Relaxed structures from a DFT study of Ge on Zr's site next to Ge on Zr's site in ZrO2 (P21/c)

They can include metastable forms, forms that only their symmetry keeps from distorting, and reference structures, such as a clean host or a free molecule. Many lattices were held, and may come from another functional. Learned potentials proposed many of the starting structures, and made any amorphous part.

A supercell with the defect (2 Ge, 96 O and 46 Zr atoms, charge -1, net moment 1 μB), relaxed in HSE06:
144
Lattice="-4.2917 -10.4497 -5.2508 4.2917 -10.4497 5.2508 -11.1685 5.2249 5.2802" pbc="T T T"
Zr -3.429 -10.278 -3.753
O -4.907 -9.189 -2.681
O -4.525 -11.817 -2.422
O -4.384 -6.443 -2.361
O -2.565 -9.525 -1.866
O -2.557 -4.265 -1.866
O -2.597 -14.777 -1.835
O -7.781 -9.554 -1.822
Zr -6.036 -10.634 -1.506
Zr -6.007 -5.457 -1.501
Zr -3.825 -8.071 -1.152
Zr -3.802 -13.3 -1.089
Zr -8.952 -8.052 -1.087
O -7.258 -12.164 -0.77
O -2.104 -12.162 -0.779
O -12.419 -6.936 -0.755
O -7.249 -6.929 -0.769
O -2.09 -6.933 -0.793
O -2.144 -17.377 -0.749
O -5.374 -14.413 -0.112
O -0.237 -14.392 -0.127
O -10.512 -9.18 -0.115
O -5.384 -9.161 -0.088
O -0.226 -9.18 -0.144
O -10.536 -3.97 -0.119
O -0.22 -4.014 -0.119
O -5.33 -3.935 -0.143
O -10.077 -6.502 0.138
O -4.929 -11.711 0.165
O -4.94 -6.485 0.184
O -3.008 -3.49 0.739
O -3.039 -13.972 0.801
O -3.036 -8.752 0.769
O -8.193 -8.735 0.807
O -13.445 -3.525 0.779
O -8.182 -3.536 0.779
Ge -1.69 -17.982 0.966
Zr -6.497 -12.835 1.109
Zr -1.327 -12.844 1.105
Zr -11.645 -7.623 1.121
Zr -6.486 -7.612 1.132
Zr -1.35 -7.615 1.074
Zr -11.697 -2.408 1.091
Zr -6.483 -2.392 1.098
Zr -1.288 -2.374 1.135
Zr -4.249 -15.452 1.532
Zr 0.863 -15.52 1.512
Zr -9.392 -10.233 1.535
Zr -4.244 -10.218 1.538
Zr 0.892 -10.213 1.486
Zr -9.401 -5.008 1.537
Zr -4.224 -4.975 1.512
Zr 0.928 -5.017 1.524
Zr -4.237 0.2 1.548
O -2.504 -16.598 1.839
O -2.53 -11.352 1.847
O -2.534 -6.122 1.835
O -7.691 -0.911 1.838
O -2.532 -0.889 1.846
O -7.686 -11.349 1.85
O -12.823 -6.135 1.87
O -7.696 -6.134 1.87
O -5.804 -14.342 2.503
O -0.638 -14.306 2.504
O -10.955 -9.121 2.528
O -5.804 -9.108 2.533
O -0.625 -9.115 2.488
O -10.961 -3.88 2.499
O -5.795 -3.878 2.486
O -0.636 -3.903 2.511
O -5.811 1.344 2.5
O -10.5 -11.789 2.733
O -5.354 -1.335 2.744
O -5.363 -17.014 2.753
O -5.361 -11.801 2.778
O -0.183 -11.776 2.751
O -10.493 -6.576 2.774
O -5.364 -6.56 2.805
O -0.216 -6.586 2.753
O -10.521 -1.333 2.765
O -8.616 -14.755 3.4
O -3.461 -14.784 3.398
O 1.735 -9.561 3.407
O -8.624 -9.549 3.436
O -3.461 -9.534 3.417
O -8.624 -4.313 3.415
O -3.453 -4.3 3.391
O -8.627 0.911 3.415
Zr -6.942 -15.909 3.737
Zr -12.029 -10.673 3.75
Zr -1.772 -10.69 3.731
Zr -12.086 -5.449 3.734
Zr -1.769 -5.45 3.727
Zr -6.936 -0.202 3.728
Zr -6.941 -10.706 3.761
Zr -6.93 -5.449 3.753
Zr -12.076 -0.228 3.75
Zr 0.552 -13.258 4.123
Zr 0.448 -8.084 4.112
Zr -9.921 -13.35 4.161
Zr -4.675 -13.308 4.154
Zr -9.822 -8.066 4.183
Zr -4.688 -8.071 4.18
Zr -9.834 -2.827 4.155
Zr -4.663 -2.827 4.153
Zr -9.872 2.419 4.223
O 2.34 -12.042 4.444
O -8.139 -12.209 4.455
O -2.969 -12.166 4.467
O -8.134 -6.916 4.519
O -2.983 -6.922 4.479
O -8.131 -1.695 4.467
O -11.35 -14.859 4.885
O -1.083 -9.187 5.106
O -6.228 -3.962 5.105
O -6.251 -9.195 5.16
O -10.908 -11.702 5.316
O -5.81 -11.742 5.399
O -0.623 -11.718 5.374
O -10.933 -6.492 5.407
O -0.638 -6.502 5.373
O -10.926 -1.298 5.407
O -5.785 -1.267 5.37
O -5.808 -6.519 5.47
O -10.751 3.678 5.672
O -3.894 -8.762 6.037
O -9.06 -3.523 6.031
O -3.904 -3.535 6.034
O -8.983 1.611 6.042
O -9.076 -8.732 6.072
O 1.169 -8.674 6.055
Zr -7.387 -7.623 6.416
Zr -2.206 -7.616 6.361
Zr -7.352 -2.38 6.351
Zr -5.112 -10.23 6.802
Zr -5.132 -4.983 6.808
O -8.551 -11.351 7.091
O -3.438 -6.168 7.125
O -8.55 -6.071 7.16
O -8.574 -0.959 7.16
O -6.675 -3.836 7.694
O -6.65 -9.067 7.78
O -6.386 -6.466 8.186
Ge -7.929 -5.448 8.862
